| Formula | Space group | Theory | Result |
|---|---|---|---|
| AcPbO$_{2}$Cl | I4mm | r2SCAN+rVV10 | Ac 5f orbital occupancy per atom 0.5; mean energy of the filled actinium 5f states measured from the valence band edge -2.19 eV; O 2p orbital occupancy per atom 4.8; mean energy of the filled oxygen 2p states measured from the valence band edge -1.57 eV; Cl 3p orbital occupancy per atom 5.4; mean energy of the filled chlorine 3p states measured from the valence band edge -2.69 eV |
| Al3Si2O7(OH)3 | P-1 | r²SCAN | O 2p orbital occupancy per atom 5.2; mean energy of the filled oxygen 2p states measured from the valence band edge -2.82 eV |
| YLa$_{2}$CaTe$_{4}$ | P2/m | r2SCAN+rVV10 | Te 5p orbital occupancy per atom 4.6; E$_{F}$-referenced center of mass of the occupied Te 5p partial DOS -4.14 eV |
| Y2InAl | P4/mmm | r²SCAN | Y 4d orbital occupancy per atom 2.2; E$_{F}$-referenced center of mass of the occupied Y 4d partial DOS -2.11 eV; In 5s orbital occupancy per atom 1.1; E$_{F}$-referenced center of mass of the occupied In 5s partial DOS -5.99 eV; In 5p orbital occupancy per atom 2.2; E$_{F}$-referenced center of mass of the occupied In 5p partial DOS -2.33 eV |
| C$_{12}$H$_{22}$Se$_{2}$Si$_{2}$ | P$\bar{1}$ | r2SCAN+rVV10 | Si 3p orbital occupancy per atom 2.0; C 2p orbital occupancy per atom 3.4; H 1s orbital occupancy per atom 0.6; mean energy of the filled hydrogen 1s states measured from the valence band edge -4.70 eV; Se 4p orbital occupancy per atom 4.3; mean energy of the filled selenium 4p states measured from the valence band edge -1.65 eV |
| V$_{5}$MgO$_{10}$ | P1 | r2SCAN+U | V 3d orbital occupancy per atom 3.0; mean energy of the filled vanadium 3d states measured from the valence band edge -3.54 eV; O 2p orbital occupancy per atom 5.0; mean energy of the filled oxygen 2p states measured from the valence band edge -4.59 eV |
| Tl3Pu3HfTe8 | R-3m | r2SCAN+rVV10 | Tl 6s orbital occupancy per atom 1.9; mean energy of the filled thallium 6s states measured from the valence band edge -4.76 eV; Tl 6p orbital occupancy per atom 1.0; Pu 6d orbital occupancy per atom 2.1; Pu 5f orbital occupancy per atom 5.4; mean energy of the filled plutonium 5f states measured from the valence band edge -0.69 eV |
| AlNaB$_{14}$ | Imma | r²SCAN | Al 3p orbital occupancy per atom 1.3; mean energy of the filled aluminum 3p states measured from the valence band edge -7.91 eV; B 2p orbital occupancy per atom 2.4; mean energy of the filled boron 2p states measured from the valence band edge -4.66 eV |
| ZrCu$_{2}$RbCl$_{8}$ | P$\bar{1}$ | r2SCAN+U+rVV10 | Rb 4p orbital occupancy per atom 6.0; mean energy of the filled rubidium 4p states measured from the valence band edge -9.63 eV; Cu 3d orbital occupancy per atom 9.6; mean energy of the filled copper 3d states measured from the valence band edge -2.57 eV; Zr 4d orbital occupancy per atom 2.4; Cl 3p orbital occupancy per atom 5.5 |
| Cu$_{2}$Zr$_{2}$Si$_{3}$ | Cmcm | r²SCAN | Zr 4d orbital occupancy per atom 3.3; E$_{F}$-referenced center of mass of the occupied Zr 4d partial DOS -2.86 eV; Cu 3d orbital occupancy per atom 9.7; E$_{F}$-referenced center of mass of the occupied Cu 3d partial DOS -4.32 eV; Si 3p orbital occupancy per atom 3.1; E$_{F}$-referenced center of mass of the occupied Si 3p partial DOS -4.37 eV |
| Ru$_{2}$LaSi$_{2}$ | I4/mmm | r²SCAN | Si 3p orbital occupancy per atom 2.7; E$_{F}$-referenced center of mass of the occupied Si 3p partial DOS -3.37 eV |
| Sn$_{2}$La$_{4}$O | I4/mmm | r²SCAN | Sn 5p orbital occupancy per atom 3.1; E$_{F}$-referenced center of mass of the occupied Sn 5p partial DOS -1.58 eV; O 2p orbital occupancy per atom 4.7; E$_{F}$-referenced center of mass of the occupied O 2p partial DOS -5.23 eV |
| C10H12AgAsF6N4 | C2/c | r2SCAN+rVV10 | F 2p orbital occupancy per atom 5.4; mean energy of the filled fluorine 2p states measured from the valence band edge -5.43 eV |
| C$_{9}$H$_{13}$N$_{3}$OSSn | P2$_{1}$ | r2SCAN+rVV10 | Sn 5p orbital occupancy per atom 1.4; mean energy of the filled tin 5p states measured from the valence band edge -2.88 eV; C 2p orbital occupancy per atom 2.9; mean energy of the filled carbon 2p states measured from the valence band edge -4.48 eV; O 2p orbital occupancy per atom 4.5; mean energy of the filled oxygen 2p states measured from the valence band edge -4.03 eV |
| Cd$_{2}$TeSe | P3m1 | r2SCAN+rVV10 | Cd 4d orbital occupancy per atom 10; mean energy of the filled cadmium 4d states measured from the valence band edge -8.35 eV; Te 5s orbital occupancy per atom 1.9; mean energy of the filled tellurium 5s states measured from the valence band edge -10.80 eV; Te 5p orbital occupancy per atom 5.1; mean energy of the filled tellurium 5p states measured from the valence band edge -1.99 eV |
| BaIrInGe | P4/nmm | r²SCAN | Ba 5p orbital occupancy per atom 6.0; E$_{F}$-referenced center of mass of the occupied Ba 5p partial DOS -14.09 eV; Ir 5d orbital occupancy per atom 8.2; E$_{F}$-referenced center of mass of the occupied Ir 5d partial DOS -3.04 eV; In 5s orbital occupancy per atom 1.3; E$_{F}$-referenced center of mass of the occupied In 5s partial DOS -5.18 eV |
| Ni$_{11}$Hf$_{9}$ | I4/m | r²SCAN | Hf 5d orbital occupancy per atom 3.2; E$_{F}$-referenced center of mass of the occupied Hf 5d partial DOS -2.76 eV; Ni 3d orbital occupancy per atom 8.8; E$_{F}$-referenced center of mass of the occupied Ni 3d partial DOS -2.36 eV |
| ZrCoZnIn | F-43m | r²SCAN | Zr 4d orbital occupancy per atom 3.5; E$_{F}$-referenced center of mass of the occupied Zr 4d partial DOS -2.51 eV; Co 3d orbital occupancy per atom 7.9; E$_{F}$-referenced center of mass of the occupied Co 3d partial DOS -2.23 eV; Zn 3d orbital occupancy per atom 9.9; E$_{F}$-referenced center of mass of the occupied Zn 3d partial DOS -8.18 eV |
| Pd$_{2}$YbSi$_{2}$ | I4/mmm | r²SCAN | Yb 5d orbital occupancy per atom 1.9; E$_{F}$-referenced center of mass of the occupied Yb 5d partial DOS -3.85 eV; Yb 4f orbital occupancy per atom 13.7; E$_{F}$-referenced center of mass of the occupied Yb 4f partial DOS -0.55 eV; Pd 4d orbital occupancy per atom 9.2; E$_{F}$-referenced center of mass of the occupied Pd 4d partial DOS -3.96 eV |
| Ni$_{8}$Si$_{2}$B | C2/m | r²SCAN | Ni 3d orbital occupancy per atom 8.9; E$_{F}$-referenced center of mass of the occupied Ni 3d partial DOS -2.08 eV; Si 3p orbital occupancy per atom 3.1; E$_{F}$-referenced center of mass of the occupied Si 3p partial DOS -4.91 eV; B 2p orbital occupancy per atom 2.8; E$_{F}$-referenced center of mass of the occupied B 2p partial DOS -4.44 eV |
| AgSb$_{2}$F$_{11}$ | I4/mcm | r²SCAN | Ag 4d orbital occupancy per atom 9.9; mean energy of the filled silver 4d states measured from the valence band edge -0.24 eV; Sb 5s orbital occupancy per atom 0.6; mean energy of the filled antimony 5s states measured from the valence band edge -9.11 eV; Sb 5p orbital occupancy per atom 0.8; mean energy of the filled antimony 5p states measured from the valence band edge -5.74 eV |
| Co$_{5}$Y$_{2}$B$_{2}$ | Cmcm | r²SCAN | Y 4d orbital occupancy per atom 2.3; E$_{F}$-referenced center of mass of the occupied Y 4d partial DOS -2.35 eV; Co 3d orbital occupancy per atom 7.8; E$_{F}$-referenced center of mass of the occupied Co 3d partial DOS -1.99 eV; B 2p orbital occupancy per atom 2.7; E$_{F}$-referenced center of mass of the occupied B 2p partial DOS -3.89 eV |
| Mo$_{2}$AgYO$_{8}$ | C2/m | r²SCAN | Ag 4d orbital occupancy per atom 9.9; mean energy of the filled silver 4d states measured from the valence band edge -1.27 eV; Y 4d orbital occupancy per atom 1.1; mean energy of the filled yttrium 4d states measured from the valence band edge -3.78 eV; Mo 4d orbital occupancy per atom 3.4; mean energy of the filled molybdenum 4d states measured from the valence band edge -4.74 eV |
| Zn$_{2}$Ba$_{3}$Sb$_{4}$ | C2/m | r2SCAN+rVV10 | Ba 5p orbital occupancy per atom 6.0; E$_{F}$-referenced center of mass of the occupied Ba 5p partial DOS -13.97 eV; Zn 3d orbital occupancy per atom 10; E$_{F}$-referenced center of mass of the occupied Zn 3d partial DOS -7.61 eV; Sb 5s orbital occupancy per atom 1.8; E$_{F}$-referenced center of mass of the occupied Sb 5s partial DOS -9.22 eV |